First-principles data

## Ta (space group Im-3m), randomly placed Sb atoms on Ta sites, 12.0 defects per 100 lattice sites
LDA on PBEsol geometries results
N(E_F): 0.93 states/(eV atom)

## amorphous oxide of Ga and Zn in the atomic ratio 5:1, Ga atom (bonded to 4 O; 2.70 Å from the defect) at interstitial H (charge -1; as H on metal; nearest metals Zn at 1.6 Å, Ga at 1.8 Å, Ga at 2.7 Å, Ga at 2.8 Å and Ga at 2.8 Å)
LAK on r²SCAN geometries results
remark: such values missed their lab check; a learned potential made the glass; usually not the lowest form at this charge
⁷¹Ga C_Q: 8.4 MHz

## amorphous mixed oxide of indium, gallium and zinc in the atomic proportions 3:2:1, Ga atom (neighbours O at 1.83, 1.91, 1.94 and 2.23 Å; H at 1.63 Å; nearest metal In at 2.84 Å; 1.63 Å from the defect) at an O vacancy holding one H (charge -1; as H on metal; the missing O was bonded to 2 In, 1 Ga and 1 Zn; nearest metals Ga at 1.9 Å, Zn at 2.1 Å, In at 2.2 Å, In at 2.4 Å and In at 3.6 Å)
HSE06 ΔSCF on r²SCAN geometries results
remark: not checked against measurements; a learned potential made the glass; it may ionize in a larger cell; metals trap two of the electrons, and in HSE06 such forms are almost never as stable as charge +1; without the cell's charged background, about 0.2 eV higher per unit of positive charge
E_B(Ga 2p) − ⟨E_B(Ga 2p, defect-free film)⟩: -0.28 eV

## amorphous mixed oxide of indium, gallium and zinc in the atomic proportions 2:1:2, In atom (with a share of the trapped electrons; neighbours O at 2.22, 2.26, 2.32 and 2.35 Å; nearest metal Zn at 2.97 Å; 1.72 Å from the defect) at an O vacancy (charge 0; the missing O was bonded to 3 In and 1 Zn; nearest metals In at 1.7 Å, Zn at 1.8 Å, In at 2.1 Å, In at 2.6 Å and Zn at 3.5 Å)
r2SCAN meta-GGA results
remark: not checked against measurements; a learned potential made the glass; with the core hole its sign may differ
initial-state In 1s core-level binding energy shift relative to the In average in the defect-free film: 0.59 eV
initial-state In 1s core-level shift (CLS) from the same atom's binding energy in the pristine structure: 0.36 eV

## boron grain-boundary diffusion along the CSL Σ5 (310)[001] symmetric tilt boundary in face-centred cubic copper
DFT (PBEsol) results
remark: the same calculation in r2SCAN missed its lab check
energy difference between substitutional B and the most stable state of B there: 0.83 eV
energy difference between interstitial B and the most stable state of B there: 0.00 eV

## substitutional N on an O site near the amorphous SiO2/amorphous InGaZnO4 interface, distance to interface 1 = 0.3 Å, in a-SiO2, nearest neighbors 1 × In, 1 × Si, 1 × Zn
HSE06 hybrid DFT results
remark: one site in one model; this method missed its lab check
isotropic hyperfine coupling constant A_iso of the 17O nucleus with the most spin density, charge state +2: -44.9 MHz

## Ti_i in amorphous Si2N2O, E_F = E_g/2 above the VBM
DD-PBE0 on r²SCAN geometries results
remark: not checked against measurements; a learned potential made the glass; the guest binds to a flaw of the glass in some cells
preferred charge state: 1 e

## CH3OH* dissociation to CH2OH* + H* on CO/Ir(211) with 9.1 CO species/nm², surface cell area 1.09 nm²
harmonic transition-state theory on rev-vdW-DF2 results
remark: this method missed its lab check on clean surfaces' barriers
log₁₀ of the forward rate constant k_f (s⁻¹) at 200 °C: 3.7
log₁₀ of the forward rate constant k_f (s⁻¹) at 300 °C: 5.2
log₁₀ of the forward rate constant k_f (s⁻¹) at 400 °C: 6.3
log10 of the unblocked reaction probability per gas-surface encounter at 300 °C (no blocking by the layer): -6.3

## TiN(111)/Hf0.5Zr0.5O2 (orthorhombic)/TiN(111) + 5.6 O/nm², O atom (bonded to 2 Hf at 2.11 to 2.33 Å, 1 Zr at 2.21 Å and 1 La at 2.36 Å; bonded to the added La; 4.1 Å into the orthorhombic Hf0.5Zr0.5O2 from the electrode's outer plane that the polarization points away from) at La on Zr's site (2.9 Å into the orthorhombic Hf0.5Zr0.5O2 from the electrode's outer plane that the polarization points away from) in a stack
r²SCAN ΔSCF results
remark: atoms' shifts narrowly missed their lab check; one small model of the interface; the oxide has a head-to-head domain wall; the oxide's binding energies are probably too high
O 1s core-electron binding energy (CEBE) from the Fermi level, with one-line calibration to experiment: 531.33 eV

## pristine W(110), Br atom (in Br2Ti; bonded to Ti, and to W of the surface; one of 2 alike) of reacted TiBr4 (split into Br2Ti (on W) and 2 × Br (on W)), coverage = 0.88/nm2
RPBE ΔSCF on r²SCAN+rVV10 geometries results
remark: not checked against measurements; other products may be lower
Br 3d5/2 BE shift (after adding the work function of the surface without adsorbates, reference: Br attached to Ti in TiBr4 vapor): -1.88 eV

## a Ge vacancy near the interface of HfO2/SiO2 on Si0.75Ge0.25(001) strained to Si, 3.1 Å into the Si0.75Ge0.25 from interface 4, the lower (001) face of Si0.75Ge0.25 against SiO2, at a site bonded to 2 Ge + 2 Si
HSE06 hybrid DFT results
remark: one site in one model; not converged with the cell's size; this method missed its lab check
effective correlation energy U for defect charge q = +1: 0.23 eV
effective correlation energy U for defect charge q = 0: 0.34 eV
effective correlation energy U for defect charge q = -1: 0.29 eV

## interstitial H near the interface of HfO2/SiO2 on Si(001) (model 2), 0.6 Å into the Si from interface 4, the lower (001) face of Si against SiO2, bonded to 1 O at charge +1, bonded to 1 Hf + 1 Si at charge -1
TASK results
remark: one site in one model; shallow levels aren't counted; its depth differs with its charge
stable defect charge at E_F − E_V = 0, with E_V that of Si: 1 e
stable charge q with the Fermi energy at the bottom of the Si conduction band: -1 e